DFT results

Hf2Pd9Cu (space group P4/mmm, No. 123) was studied in DFT-r2SCAN, where its real permittivity ε′ at 633 nm equals 19 and its ε″(633 nm) equals 26.